According to DFT-PBEsol, ordered Sn$_{0.5}$Si$_{0.5}$ (space group Cmc2$_1$) has an ω$_{max}$(Γ) of the simulation cell of 343.5 cm-1 and a mixing energy relative to Si and Sn in the P63/mmc structure of 139.5 meV/atom.